Calculated properties

Calculations on a Ni substitutional on Ir in RuIrSi2 in No. 123 (sublattice concentration 1/8) with DFT-r2SCAN yield a N(E) within ~0.4 eV of E_F of 0.535 states/eV per atom.

With PET-OMat-S (machine-learned potential), we obtain for HfTiV2O8 in No. 1 a K_0 of 187 GPa.

Calculations on a (11-20)-oriented TlInS2-II surface (5.8 Å thick film) with PET-MAD-S 1.6 (machine-learned potential) yield a surface formation energy of 0.48 J/m^2.

Calculations on Hf2TiC3 in P-3m1 with PET-OMAD-S (machine-learned potential) yield a formation energy of -0.95 eV per atom.

Calculations on a (11-20)-oriented CdZnO2 surface in No. 156 (3.4 Å thick film) with PBEsol+D3(BJ) (remark: doubtful: it includes the strain energy of another functional's geometry) yield a surface formation energy of 0.86 J/m^2.

Calculations on a (11-20)-oriented In2GaP2Sb surface in No. 156 (6.4 Å thick film) with DFT-PBEsol (remark: doubtful: it includes the strain energy of another functional's geometry) yield a surface formation energy of 0.56 J/m^2.

Calculations on a (1 0 0)-oriented Cu3BrI2 surface in No. 44 (6.3 Å thick film) with PW91 (remark: doubtful: it includes the strain energy of another functional's geometry) yield a surface formation energy of -0.04 J/m^2.

Calculations on a (0 0 1)-oriented SnTe2 surface in No. 205 (14.9 Å thick film) with DFT (LDA) (remark: doubtful: it includes the strain energy of another functional's geometry) yield a surface formation energy of 0.22 J/m^2.

Calculations on a 2D form of InSbSTe2 in No. 160 (thickness of 3 layers) with r2SCAN+D3(BJ) (remark: doubtful) yield an ionization potential of 5.46 eV.

Calculations on CsZnBAsPO8 in No. 1 with MACE-MPA-0 (machine-learned potential) yield a volume of 15.9 Å³/atom.

With DFT-PBE, we obtain for a neutral Pt antisite on the Pd site in L10 PtPd in No. 123 (32-atom supercell at -0.75% (001) epitaxial strain) a mean radial shift ⟨Δr⟩ of the defect's first neighbours (negative if inward) of -0.001 angstrom and a maximum displacement of a host atom from its unrelaxed position of 0.014 angstrom.

Calculations on a (11-20)-oriented MgZnSe2 surface in No. 160 (4.1 Å thick film) with PBE+D3 yield a surface formation energy of 0.56 J/m^2.